| Compound | Space group | System | Theory | Remark | Result |
|---|---|---|---|---|---|
| GaIn4AsSb4 | R3m | - | r²SCAN | - | V/N 32.8 Å^3/atom |
| In3GaP2Bi2 | Amm2, no. 38 | - | PBEsol | - | calculated E_gap 0.00 eV |
| Li2MgY3S6 | C2/m, no. 12 | +2.25% shear deformation between [001] and [010] | r²SCAN | - | N(E) within ~0.4 eV of E_F 0.228 states/eV per atom; ΔE vs. the undeformed cell 1.175 meV atom⁻¹; shearing stress 0.838 GPa |
| Y3LuSc2O9 | P3m1, no. 156 | - | HLE17 | - | average electron effective mass 2.04 m_0 |
| TiPtGe | P4/nmm, no. 129 | - | rMS-RPBEl | - | N(E) within ~0.2 eV of E_F 0.278 states/eV per atom |
| Mg2SiO4 | P-3m1, no. 164 | uniaxial strain ∥ [1-100]: -2.25% | PET-OMAD-S (machine-learned potential) | - | ΔE vs. the undeformed cell 2.388 meV atom⁻¹; stress along the uniaxial loading direction (positive for tension) -3.380 GPa |
| BiSeBr | P3m1, no. 156 | - | r2SCAN+rVV10 | - | median of the optical transition energies 4.172 eV |
| MgAgAlSe3 | Cc | - | SevenNet-l3i5+D3(BJ) (machine-learned potential) | - | ΔE_f -0.77 eV/atom |
| KNbO3 | Pm-3m, no. 221 | under 12 GPa pressure | HSE06 | - | calculated E_gap 3.00 eV |
| CdSc4Sb4Se | R3m | - | LDA | doubtful: it includes the strain energy of another functional's geometry | ΔE_f -0.43 eV/atom |
| CoNi5Al | I4mm, no. 107 | - | r²SCAN | - | ΔE_f -0.14 eV/atom |
| NiCo4Pd | P3m1, no. 156 | - | LDA | - | magnetic moment 1.24 μ_B/atom |
| SO3 | P-421c, no. 114 | under 1 GPa pressure | rev-vdW-DF2 | - | average electron effective mass 0.78 m_0 |
| ZrMn2Zn3 | P4/mmm, no. 123 | under biaxial strain of -3% in the (001) plane | PBEsol | - | calculated E_gap 0.00 eV |
| LaLu2TaO7 | Cmcm | - | SCAN+rVV10 | doubtful: it includes the strain energy of another functional's geometry | ΔE_f -3.78 eV/atom |
| YAsS | Pnma | - | r²SCAN | - | ΔE_f -1.82 eV/atom |
| Ba4NiTaO8 | Cmmm, no. 65 | - | B3PW91 | - | calculated E_gap 2.12 eV |
| Co6N | P-31m, no. 162 | FM spin arrangement | vdW-DF-C09 | - | calculated E_gap 0.00 eV |
| SrCu2GeS4 | I-42m, no. 121 | using the CaCu2GeS4 cell parameters | HSE06 | - | average nearest-neighbor distance 2.317 Å; mean distance between the strontium site and the 4 closest atoms 2.833 Å |
| FeMnO3 | P21/m | - | PBEsol+DMFT | - | largest long-lived d-shell local moment in the paramagnetic state 3.785 μB; largest instantaneous d-shell magnetic moment 3.815 μB |
| Zn8S5Se2Te | P3m1, no. 156 | under biaxial strain of -1.5% in the (0001) plane | r²SCAN | - | unit cell dimension a 3.863 Å; unit-cell parameter c 25.90 Å; density 4.805 g/cm3; average nearest-neighbor distance 2.360 Å; minimum distance from S to its nearest neighbors 2.323 Å; longest S–neighbour distance in the first coordination sphere 2.355 Å |
| NaAg3HfS4 | Ima2 | - | LDA | doubtful: it includes the strain energy of another functional's geometry | energy relative to the ordered P-43m structure 97.45 meV atom⁻¹ |
| Pd4Te3SeI8 | Cm, no. 8 | - | r2SCAN+D3(BJ) | - | unit cell dimension a 13.95 Å; unit cell dimension b 7.979 Å; unit-cell parameter c 9.354 Å; density 6.508 g/cm3; average nearest-neighbor distance 2.721 Å; β (conventional cell) 111.2 deg |
| BeCu2GeS4 | Fmm2, no. 42 | - | B3PW91 | - | absorption edge at α = 10 μm⁻¹ 2.889 eV; reflectance at 589 nm 22.60 %; index of refraction at 589 nm 2.812; k (589 nm) 0.036; index of refraction at 193 nm 2.782; k (193 nm) 1.496 |